DFT results

1. CdPb3SeTe3 (Cm, no. 8), at p = 2 GPa: HSE06 maximum distance from Cd to its first-shell neighbors 3.239 Å, ΔV/V -5.435 %